{"formula": "ordered In0.25Al0.75As", "sg": "I212121", "case": "neutral Li interstitial, 32-atom supercell, referenced to the pure elements", "xc": "PBEsol+D3(BJ)", "remark": "doubtful: it includes the strain energy of another functional's geometry", "formation enthalpy [eV]": 0.09}
{"formula": "ScNi5Ga7", "sg": "C2", "case": "neutral Ga-site vacancy (next to 7 Ga, 6 Ni and 1 Sc), 26-atom supercell, referenced to the pure elements", "xc": "r2SCAN", "formation enthalpy [eV]": 1.10}
{"formula": "CaScS2", "sg": "R-3m", "case": "neutral Ca vacancy, 28-atom cell, from the pure elements", "xc": "LDA", "remark": "doubtful: it includes the strain energy of another functional's geometry", "formation enthalpy [eV]": 2.50}
{"formula": "In2Al2AsSb3", "sg": "P-4m2", "case": "neutral As antisite on the Sb site (next to 4 In), 32-atom supercell, referenced to the pure elements", "xc": "LDA", "remark": "doubtful: it includes the strain energy of another functional's geometry", "formation enthalpy [eV]": -0.13}
{"formula": "CaSn3Se4", "sg": "Cmmm", "case": "neutral Sn antisite on the Se site (next to 1 Ca and 5 Sn), 32-atom supercell, referenced to the pure elements", "xc": "r2SCAN", "formation enthalpy [eV]": 2.50}
{"formula": "YWN3", "sg": "R3c", "case": "neutral Y antisite on the W site, 40-atom supercell, referenced to the pure elements", "xc": "PBEsol", "remark": "doubtful", "formation enthalpy [eV]": 3.61}
{"formula": "TiWMn4", "sg": "F-43m", "case": "neutral H interstitial, 24-atom cell, from the pure elements", "xc": "HSE06", "remark": "doubtful: it includes the strain energy of another functional's geometry", "formation enthalpy [eV]": 0.22}
{"formula": "SrLa3Au4", "sg": "P4/mmm", "case": "neutral La-site vacancy (site 1 of 3), 32-atom supercell, referenced to the pure elements", "xc": "AM05", "remark": "doubtful: it includes the strain energy of another functional's geometry", "formation enthalpy [eV]": 2.14}
{"formula": "Ir7In", "sg": "Fm-3m", "case": "neutral Ir-on-In antisite, 32-atom cell, In-rich", "xc": "PBEsol", "remark": "doubtful", "formation enthalpy [eV]": -0.33}
{"formula": "Cu5Si", "sg": "Cm", "case": "neutral Si-on-Cu antisite (site 3 of 5), 36-atom cell, Cu-rich", "xc": "LDA", "remark": "doubtful: it includes the strain energy of another functional's geometry", "formation enthalpy [eV]": 0.25}
{"formula": "Zn3SSeTe", "sg": "Pm", "case": "neutral S vacancy (site 2 of 2), 24-atom cell, from the pure elements", "xc": "AM05", "remark": "doubtful: it includes the strain energy of another functional's geometry", "formation enthalpy [eV]": 3.62}
{"formula": "GaAl5N3As3", "sg": "P1", "case": "neutral N-site vacancy (site 1 of 3), 24-atom supercell, referenced to the pure elements", "xc": "PBEsol", "formation enthalpy [eV]": 2.74}
{"formula": "Ti4FeZn", "sg": "P4/mmm", "case": "neutral Fe vacancy, 24-atom cell, from the pure elements", "xc": "PBEsol", "formation enthalpy [eV]": 1.71}
{"formula": "ordered Hg0.125Zn0.875Se", "sg": "Pm", "case": "neutral Zn-site vacancy (site 7 of 7), 32-atom supercell, referenced to the pure elements", "xc": "r2SCAN", "formation enthalpy [eV]": 3.61}
{"formula": "ScTi2Al4", "sg": "I4/mmm", "case": "neutral Al-on-Ti antisite, 28-atom cell, from the pure elements", "xc": "PBEsol", "formation enthalpy [eV]": 0.46}
{"formula": "PdNiIn4", "sg": "Fmmm", "case": "neutral Pd-site vacancy, 24-atom supercell, referenced to the pure elements", "xc": "r2SCAN+rVV10", "remark": "doubtful: it includes the strain energy of another functional's geometry", "formation enthalpy [eV]": 1.31}
{"formula": "Cd3ZnSe2Te2", "sg": "Pmm2", "case": "neutral Cd vacancy (site 3 of 3), 32-atom cell, from the pure elements", "xc": "HSE06", "formation enthalpy [eV]": 2.86}
{"formula": "Ca2MnPd7P3", "sg": "I-4m2", "case": "neutral Pd vacancy (site 1 of 4), 26-atom cell, from the pure elements", "xc": "r2SCAN", "remark": "doubtful: it includes the strain energy of another functional's geometry", "formation enthalpy [eV]": 1.62}
{"formula": "Ag7Cu", "sg": "I4/mmm", "case": "neutral Cu-site vacancy, in the silver-rich limit, using a cell of 32 atoms", "xc": "PBEsol", "formation enthalpy [eV]": 0.94}
{"formula": "MgC5P2H16O9Cl2", "sg": "P-1", "case": "neutral C vacancy (site 3 of 5), 70-atom cell, from the pure elements", "xc": "LDA", "remark": "doubtful: it includes the strain energy of another functional's geometry", "formation enthalpy [eV]": 0.79}
{"formula": "MnIr3", "sg": "I4/mmm", "case": "neutral B interstitial, in the iridium-rich limit, using a cell of 32 atoms", "xc": "r2SCAN", "formation enthalpy [eV]": 1.05}
{"formula": "TiSnPtS6", "sg": "Cm", "case": "neutral Ti interstitial, 27-atom supercell, referenced to the pure elements", "xc": "HSE06", "remark": "doubtful: it includes the strain energy of another functional's geometry", "formation enthalpy [eV]": -1.70}
{"formula": "GaAl3N2As2", "sg": "Pm", "case": "neutral N-site vacancy (next to 4 Al), 32-atom supercell, referenced to the pure elements", "xc": "r2SCAN", "formation enthalpy [eV]": 4.08}
{"formula": "ZrPtPdIn", "sg": "F-43m", "case": "neutral Pd-site vacancy, 32-atom supercell, referenced to the pure elements", "xc": "HSE06", "remark": "doubtful: it includes the strain energy of another functional's geometry", "formation enthalpy [eV]": 1.27}
{"formula": "Nb5Si2P", "sg": "Fmmm", "case": "neutral Nb-site vacancy (4-fold site), 32-atom supercell, referenced to the pure elements", "xc": "PBEsol", "formation enthalpy [eV]": 1.98}
{"formula": "YGa5Al", "sg": "P4/mmm", "case": "neutral Ga interstitial, 28-atom cell, from the pure elements", "xc": "PBEsol", "formation enthalpy [eV]": -0.34}
{"formula": "CaAu8Al4", "sg": "C2/m", "case": "neutral Al vacancy, 26-atom cell, from the pure elements", "xc": "PBEsol", "formation enthalpy [eV]": 1.35}
{"formula": "Pd5SnGe", "sg": "P4/mmm", "case": "neutral Pd-site vacancy (12-fold site), 28-atom supercell, referenced to the pure elements", "xc": "HSE06", "remark": "doubtful: it includes the strain energy of another functional's geometry", "formation enthalpy [eV]": 1.56}
{"formula": "Zr2Pd3NiAl2", "sg": "P3m1", "case": "neutral Ni-site vacancy, 32-atom supercell, referenced to the pure elements", "xc": "SCAN+rVV10", "remark": "doubtful: it includes the strain energy of another functional's geometry", "formation enthalpy [eV]": 2.13}
{"formula": "La3Pt2Si4", "sg": "C2/m", "case": "neutral La-site vacancy (site 1 of 2), 27-atom supercell, referenced to the pure elements", "xc": "PET-MAD-S 1.6 (machine-learned potential)", "formation enthalpy [eV]": 4.14}
{"formula": "LiLa2CuO2S2", "sg": "P-4m2", "case": "neutral La-site vacancy, 32-atom supercell, referenced to the pure elements", "xc": "SevenNet-l3i5 (machine-learned potential)", "formation enthalpy [eV]": 9.69}
{"formula": "TaSn2S4Se2", "sg": "C2/m", "case": "neutral Se interstitial, 27-atom supercell, referenced to the pure elements", "xc": "OFR2", "remark": "doubtful: it includes the strain energy of another functional's geometry", "formation enthalpy [eV]": 1.31}